First-principles data

TaCu (P-6m2, #187) / GGA-PBEsol / ΔEf: 0.26 eV per atom
LiPbTiH6 (F-43m) / r²SCAN / mean density of states in a window of roughly ±0.2 eV centred on EF: 0.384 states/eV per atom / spin polarization around the Fermi energy: 75.52 % / maximum local spin moment: 0.526 μ_B
orthorhombic tridymite (SiO2) (C222_1, #20), -0.5% strain applied along the [100] axis / GGA-PBE / longest Si–neighbour distance in the first coordination sphere: 1.627 Å
Cd5MgTe6 (C2/m) / GGA-PBE / ΔEf: -0.36 eV per atom
NaZn2Al2 (I4/mmm) / GGA-PBEsol / mean density of states in a window of roughly ±0.2 eV centred on EF: 0.371 states/eV per atom
BaSrTa2O6 (Amm2, #38) / GGA-PBE (remark: doubtful) / density of states at the Fermi level: 0.256 states/eV per atom
CdMnTi2O6 (R3) / MACE-MPA-0 (machine-learned potential) (remark: without LO-TO splitting) / highest optical phonon frequency at Γ: 673 1/cm
In2Ga3P2As3 (Imm2, #44), -3% strain applied along the [001] axis / GGA-PBEsol / longest Ga–neighbour distance in the first coordination sphere: 2.457 Å / mean transverse normal strain: 1.037 %